Simulation summary

1. In2Po5 in C2/m, sheet, 1 layer: HSE12 calculated smallest direct gap 1.900 eV
2. Sc2Se3 in P21/m, (010) surface, 7.6 Å film: DFT-HSE06 calculated smallest direct gap 2.436 eV [experiment: bulk Sc2Se3 (Fddd): band gap 2.13 eV]